First-principles data

We ran r2SCAN on r2SCAN+rVV10 geometries on a free-standing (101) film of 12 cation layers cut from polar orthorhombic (Pca21) ZrO2 (polar axis c, with 1 × (OH⁻ added on the positive face and H⁺ added on the negative face) per 37 Å² cell) (remark: not checked against measurements; rough, as the bare film leaves this phase) and found that its ΔE per surface charge pair added by H₂O uptake, vs. the bare slab (negative if favorable) is -2.982 eV.
We ran r2SCAN+rVV10 on a polar o-phase (Pca21) HfO₂ (001) film with 2 layers of metal ions and vacuum on both sides (polar axis c, with 2 × (O replaced by 2 F) on each face per 26 Å² cell, faces named by its polarization as cut) (remark: not checked against measurements; the film left that phase as it relaxed, and what it became depends on the search; rough, as the bare film leaves this phase) and found that its total-energy change per oxygen atom of the bare film replaced by 2 F, with uptake of HF and release of H₂O (exothermic if negative) is -2.585 eV.
We ran PBEsol on r2SCAN+rVV10 geometries on a polar o-phase (Pca21) Hf₀.₅Zr₀.₅O₂ (111) film with 5 layers of metal ions and vacuum on both sides (polar axis c, Hf and Zr in alternate planes, at -3% biaxial strain, with 1 × (OH⁻ added on the positive face and H⁺ added on the negative face) per 43 Å² cell) (remark: not checked against measurements; rough, as the bare film leaves this phase) and found that its ΔE per surface charge pair added by H₂O uptake, vs. the bare slab (negative if favorable) is -1.559 eV.